First-principles data

regular Al–O bond near the Al$_2$SiO$_5$/GaN(0001) interface, 1.1 Å into the amorphous Al2SiO5 from interface 2, the N face, (000-1), of GaN against Al2SiO5, total charge 0, reaction: Al-O + H2 → Al-H + H-O | RPBE (remark: one path at one site in one model; the bonds that change differ from those named; not checked against measurements) | energy of the initial state with respect to the neutral site plus free H$_2$ 2.00 eV | E$_{TS}$ relative to neutral site + H$_2$(g) 3.14 eV
a-SiOₓ, x = 1.75, with a single Ni interstitial, ground-state site in each structural model, averaged over models | HSE06 on r2SCAN geometries (remark: not checked against measurements; the glass is a bond-switching model) | (2+/+) level relative to the valence band maximum 0.55 eV | (+/0) level relative to the valence band maximum 2.79 eV | (0/-) level relative to the valence band maximum 4.38 eV
dissociation SiH$_3$CH$_3$* → CH$_3$* + SiH$_3$* on the Si-terminated RhSi(011) surface (MnP structure, axis setting b < a < c) precovered with 12.6 Si atoms per nm², simulation cell of 1.58 nm² in the surface plane | optB88-vdW//rev-vdW-DF2 (remark: not checked against measurements; the search may have missed a lower arrangement of the layer) | reaction energy relative to isolated adsorbed species, without coadsorbate interactions -0.74 eV
non-crystalline Ga-Zn oxide of metal composition Ga:Zn = 1:1, O atom (bonded to 2 Ga and 1 Zn at 1.81 to 1.98 Å), quenched structure 7, no defects | DFT-r2SCAN (remark: such values missed their lab check; a learned potential made the glass) | ¹⁷O quadrupolar coupling constant C_Q -4.53 MHz | asymmetry η$_Q$ of the quadrupole coupling tensor 0.80